Crystal	Space group	Functional	Formation energy [eV per atom]
AgSrPO4	Cmcm	PBEsol	-2.23